* rhombohedral AlZnPS (R3m, No. 160): Boltzmann equation in r2SCAN r2SCAN BTE coherent share of κ_lat at room temperature 0.48 %, κ_L,max/κ_L,min at room temperature (r2SCAN, BTE) 1.16, lowest principal lattice thermal conductivity at room temperature from the phonon Boltzmann equation with r2SCAN force constants 19.49 W m⁻¹ K⁻¹, average phonon broadening relative to mode frequency at room temperature from the BTE with the r2SCAN functional 0.85 %, directionally averaged lattice contribution to the thermal conductivity at room temperature (DFT, r2SCAN) 21.6 W m⁻¹ K⁻¹
* orthorhombic MnCu2GeS4 (Pmn2_1, No. 31): Boltzmann equation in r2SCAN r2SCAN BTE coherent share of κ_lat at room temperature 2.91 %, average phonon broadening relative to mode frequency at room temperature from the BTE with the r2SCAN functional 2.83 %
* rhombohedral Bi2MgTiO6 (bismuth magnesium titanate) (R3, No. 146): Boltzmann equation in r2SCAN r2SCAN BTE coherent share of κ_lat at room temperature 24.39 %, κ_L,max/κ_L,min at room temperature (r2SCAN, BTE) 1.04, smallest principal value of the lattice thermal conductivity tensor at room temperature calculated with the r²SCAN functional 2.40 W m⁻¹ K⁻¹, average phonon broadening relative to mode frequency at room temperature from the BTE with the r2SCAN functional 5.49 %, direction-averaged lattice contribution to the thermal conductivity at room temperature from Boltzmann transport theory at the r2SCAN level 2.47 W m⁻¹ K⁻¹
* trigonal AlSiCN (P3m1, No. 156): Boltzmann equation in r2SCAN r2SCAN BTE coherent share of κ_lat at room temperature 0.00 %, κ_L,max/κ_L,min at room temperature (r2SCAN, BTE) 1.44, lowest principal lattice thermal conductivity at room temperature from the phonon Boltzmann equation with r2SCAN force constants 231.94 W m⁻¹ K⁻¹, average phonon broadening relative to mode frequency at room temperature from the BTE with the r2SCAN functional 0.20 %, directionally averaged lattice contribution to the thermal conductivity at room temperature (DFT, r2SCAN) 300.65 W m⁻¹ K⁻¹
* tetragonal HgCuAgGeTe4 (I-4, No. 82): Boltzmann equation in r2SCAN r2SCAN BTE coherent share of κ_lat at room temperature 5.00 %, r2SCAN average phonon linewidth-to-frequency ratio at room temperature 4.2 %
* tetragonal BeSr2Si2O7 (P-42_1m, No. 113): Boltzmann equation in r2SCAN r2SCAN BTE coherent share of κ_lat at room temperature 9.89 %, κ_L,max/κ_L,min at room temperature (r2SCAN, BTE) 1.22, lowest principal lattice thermal conductivity at room temperature from the phonon Boltzmann equation with r2SCAN force constants 4.11 W m⁻¹ K⁻¹, r2SCAN average phonon linewidth-to-frequency ratio at room temperature 1.6 %, direction-averaged lattice contribution to the thermal conductivity at room temperature from Boltzmann transport theory at the r2SCAN level 4.70 W m⁻¹ K⁻¹
* α-gallium sesquioxide (R-3c, No. 167): Boltzmann equation in r2SCAN r2SCAN BTE coherent share of κ_lat at room temperature 4.00 %, r2SCAN anisotropy ratio (max/min) of the lattice thermal conductivity κ_L at room temperature 1.2, smallest principal value of the lattice thermal conductivity tensor at room temperature calculated with the r²SCAN functional 14.2 W m⁻¹ K⁻¹, r2SCAN average phonon linewidth-to-frequency ratio at room temperature 2.0 %, direction-averaged lattice contribution to the thermal conductivity at room temperature from Boltzmann transport theory at the r2SCAN level 15.12 W m⁻¹ K⁻¹ [measured: Ga2O3 (β, C2/m): thermal conductivity = 0.2 W/(cm K)]
* orthorhombic BiY3O7 (Cmcm, No. 63): Boltzmann equation in r2SCAN r2SCAN BTE coherent share of κ_lat at room temperature 19.43 %, r2SCAN anisotropy ratio (max/min) of the lattice thermal conductivity κ_L at room temperature 1.4, smallest principal value of the lattice thermal conductivity tensor at room temperature calculated with the r²SCAN functional 2.47 W m⁻¹ K⁻¹, r2SCAN average phonon linewidth-to-frequency ratio at room temperature 6.3 %, direction-averaged lattice contribution to the thermal conductivity at room temperature from Boltzmann transport theory at the r2SCAN level 2.83 W m⁻¹ K⁻¹
* tetragonal Al2GeTe (I-42d, No. 122): Boltzmann equation in r2SCAN r2SCAN BTE coherent share of κ_lat at room temperature 1.00 %, κ_L,max/κ_L,min at room temperature (r2SCAN, BTE) 1.06, lowest principal lattice thermal conductivity at room temperature from the phonon Boltzmann equation with r2SCAN force constants 21.46 W m⁻¹ K⁻¹, average phonon broadening relative to mode frequency at room temperature from the BTE with the r2SCAN functional 0.70 %, direction-averaged lattice contribution to the thermal conductivity at room temperature from Boltzmann transport theory at the r2SCAN level 22.35 W m⁻¹ K⁻¹
* rhombohedral In7Te10 (R32, No. 155): Boltzmann equation in r2SCAN r2SCAN BTE coherent share of κ_lat at room temperature 11.00 %, κ_L,max/κ_L,min at room temperature (r2SCAN, BTE) 1.50, lowest principal lattice thermal conductivity at room temperature from the phonon Boltzmann equation with r2SCAN force constants 0.59 W m⁻¹ K⁻¹, average phonon broadening relative to mode frequency at room temperature from the BTE with the r2SCAN functional 1.90 %, direction-averaged lattice contribution to the thermal conductivity at room temperature from Boltzmann transport theory at the r2SCAN level 0.69 W m⁻¹ K⁻¹, direction-averaged κ_L (r2SCAN, 300 K, 50 nm grains) 0.3 W m⁻¹ K⁻¹
* LaGeH (Cmcm): Boltzmann equation in r2SCAN r2SCAN BTE coherent share of κ_lat at room temperature 0.67 %, average phonon broadening relative to mode frequency at room temperature from the BTE with the r2SCAN functional 0.77 %
* rhombohedral Ca3UO6 (tricalcium uranate) (R-3, No. 148): Boltzmann equation in r2SCAN r2SCAN BTE coherent share of κ_lat at room temperature 6.80 %, r2SCAN anisotropy ratio (max/min) of the lattice thermal conductivity κ_L at room temperature 1.05, smallest principal value of the lattice thermal conductivity tensor at room temperature calculated with the r²SCAN functional 6.03 W m⁻¹ K⁻¹, r2SCAN average phonon linewidth-to-frequency ratio at room temperature 1.6 %, direction-averaged lattice contribution to the thermal conductivity at room temperature from Boltzmann transport theory at the r2SCAN level 6.22 W m⁻¹ K⁻¹